DFT results

| Compound | Symmetry | System | Theory | Remark | Result |
|---|---|---|---|---|---|
| orthorhombic SrCuO2 | - | -3% (010) biaxial strain, out-of-plane dimension fixed | DFT (PBEsol) | doubtful: a missing or small moment may come from starting with too little spin, or none | D(E) averaged from about 0.2 eV below to about 0.2 eV above E_F 0.169 states/eV per atom |
| B19 TiPt | Pmma | under biaxial strain of -1% in the (001) plane | SCAN+rVV10 | - | D(E) averaged from about 0.2 eV below to about 0.2 eV above E_F 0.768 states/eV per atom; Fermi-surface average of v_F 3.944 10⁵ m/s; elastic strain energy 4.143 meV per atom; mean in-plane normal stress in the tension-positive convention -4.787 GPa |
| orthorhombic osmium diboride | - | - | HSEsol | - | D(E) averaged from about 0.2 eV below to about 0.2 eV above E_F 0.131 states/eV per atom |
| hexagonal Zr6GaAl | P-6m2 | - | DFT (PBEsol) | - | D(E) averaged from about 0.2 eV below to about 0.2 eV above E_F 0.840 states/eV per atom; isotropic shear modulus μ (Hill approximation) 44.93 GPa; Hill-averaged Young's modulus 118.2 GPa; elastic constant C11 161.2 GPa; elastic constant C12 93.14 GPa; elastic constant C13 66.49 GPa |
| tetragonal Ta2MoGa | P4/mmm | - | DFT (LDA) | - | D(E) averaged from about 0.2 eV below to about 0.2 eV above E_F 0.630 states/eV per atom |
| hexagonal HfZrGa | P6_3/mmc | - | BEEF-vdW | - | D(E) averaged from about 0.2 eV below to about 0.2 eV above E_F 0.968 states/eV per atom |
| 1T-hafnium ditelluride | - | - | rVV10 | - | D(E) averaged from about 0.2 eV below to about 0.2 eV above E_F 0.262 states/eV per atom; Fermi-surface average of v_F 3.851 10⁵ m/s |
| hexagonal SnPt3Ge2 | P6/mmm | - | DFT (LDA) | doubtful | D(E) averaged from about 0.2 eV below to about 0.2 eV above E_F 0.659 states/eV per atom |
| tetragonal Rh3NiAl4 | P4/mmm | - | BEEF-vdW | - | D(E) averaged from about 0.2 eV below to about 0.2 eV above E_F 0.421 states/eV per atom |
| LiCu3 | Pmm2 | - | optB88-vdW | - | D(E) averaged from about 0.2 eV below to about 0.2 eV above E_F 0.319 states/eV per atom |
| monoclinic niobium(III) oxide (Nb2O3) | C2/c | - | DFT (PBEsol) | - | D(E) averaged from about 0.2 eV below to about 0.2 eV above E_F 0.284 states/eV per atom |
| hexagonal ZrPtGe | P-62m | - | LAK | - | D(E) averaged from about 0.2 eV below to about 0.2 eV above E_F 0.361 states/eV per atom |
| tetragonal Nb5Ni | P4/mmm | - | DFT (r2SCAN) | - | D(E) averaged from about 0.2 eV below to about 0.2 eV above E_F 1.132 states/eV per atom |
| Hf2S | P63/mmc | +2.4% biaxial strain in the (10-10) plane, other dimensions held | mBEEF | doubtful | D(E) averaged from about 0.2 eV below to about 0.2 eV above E_F 0.488 states/eV per atom |
| hexagonal Sc3In | - | - | r²SCAN+SOC | - | D(E) averaged from about 0.2 eV below to about 0.2 eV above E_F 1.782 states/eV per atom |
| Ti3Pd5 | P4/mmm | +1.6% biaxial strain in the (110) plane | hybrid DFT (HSE06) | doubtful: the k-mesh, or the interpolation on it, may be too coarse | D(E) averaged from about 0.2 eV below to about 0.2 eV above E_F 0.420 states/eV per atom |
| trigonal NbTi2SiC4 | P3m1 | - | WC | - | D(E) averaged from about 0.2 eV below to about 0.2 eV above E_F 0.458 states/eV per atom |
| Pt5InP | P4/mmm | on the lattice of Pt5AlP | OFR2 | - | D(E) averaged from about 0.2 eV below to about 0.2 eV above E_F 0.159 states/eV per atom |
| tetragonal YCo2NiB | P4/mmm | lattice parameters set to YRh2NiB values | r²SCAN+SOC | - | D(E) averaged from about 0.2 eV below to about 0.2 eV above E_F 0.484 states/eV per atom; largest on-site spin moment 1.641 μB; magnitude of the largest atomic orbital magnetic moment 0.045 μB |
| cubic HfTaNbIr | F-43m | - | WC | - | D(E) averaged from about 0.2 eV below to about 0.2 eV above E_F 0.822 states/eV per atom; Fermi-surface average of v_F 3.476 10⁵ m/s |
| Sn3Pb2Si3 | Amm2 | at 2 GPa | DFT (r2SCAN) | - | D(E) averaged from about 0.2 eV below to about 0.2 eV above E_F 0.092 states/eV per atom |
| B2 PdCu | Pm-3m | at 16 GPa | SCAN | - | D(E) averaged from about 0.2 eV below to about 0.2 eV above E_F 0.831 states/eV per atom; Fermi-surface average of v_F 3.530 10⁵ m/s |
| tetragonal Ti4MoAl3 | I4/mmm | - | DFT (LDA) | - | D(E) averaged from about 0.2 eV below to about 0.2 eV above E_F 0.891 states/eV per atom |
| orthorhombic molybdenum trisulfide (MoS3) | Imma | +2% (001) biaxial strain, out-of-plane dimension fixed | DFT (LDA) | - | D(E) averaged from about 0.2 eV below to about 0.2 eV above E_F 0.703 states/eV per atom |
| Ta5Pt | C2/m | - | optB88-vdW | - | D(E) averaged from about 0.2 eV below to about 0.2 eV above E_F 0.671 states/eV per atom |
| tetragonal Ni2CuIn | I4/mmm | - | N12 | - | D(E) averaged from about 0.2 eV below to about 0.2 eV above E_F 0.344 states/eV per atom; Fermi-surface average of v_F 7.057 10⁵ m/s; direction-averaged Drude plasma frequency 6.168 eV; intraband plasma energy for polarisation parallel to the basal plane 5.335 eV; Drude plasma energy ħω_p along the c axis 7.563 eV; direction-averaged ρλ 9.883 10⁻¹⁶ Ω m² |
| Ni4Zn3Al | I4/mmm | at 7.5 GPa | r²SCAN+rVV10 | - | D(E) averaged from about 0.2 eV below to about 0.2 eV above E_F 0.317 states/eV per atom |
| rhombohedral MgCdPd3Si | R3m | uniaxially strained by +0.8% along [1-100] | DFT (PBEsol) | - | D(E) averaged from about 0.2 eV below to about 0.2 eV above E_F 0.211 states/eV per atom; elastic strain energy 0.511 meV per atom; uniaxial stress σ (positive in tension) 1.267 GPa |
| rhombohedral TaNbCo3Ag | R3m | lattice parameters set to TaNbCo3Cu values | DFT (r2SCAN) | - | D(E) averaged from about 0.2 eV below to about 0.2 eV above E_F 0.942 states/eV per atom |
| orthorhombic Hf3BN2 | Immm | under biaxial strain of -0.75% in the (001) plane | HSE03 | - | D(E) averaged from about 0.2 eV below to about 0.2 eV above E_F 0.191 states/eV per atom; elastic strain energy 2.409 meV per atom; mean in-plane normal stress in the tension-positive convention -4.229 GPa |
| tetragonal TiAg2 | P4/nmm | - | DFT (r2SCAN) | doubtful | D(E) averaged from about 0.2 eV below to about 0.2 eV above E_F 0.439 states/eV per atom |
| tetragonal Sc4HfRu | P4/mmm | - | WC+SOC | - | D(E) averaged from about 0.2 eV below to about 0.2 eV above E_F 1.085 states/eV per atom |